Simulation summary

rutile GeO2 (space group P42/mnm), Y on Ge's site, charge 0, spin 1/2, about Cs symmetry, nucleus: Ge with 6 O at 1.87 to 1.92 Å, 3.22 Å from the atom with the most spin; DD-PBE0 on HSE06 geometries; e²qQ/h of ⁷³Ge: 19.2 MHz; integrated spin magnetization in the atom's Voronoi volume: -0.001 electrons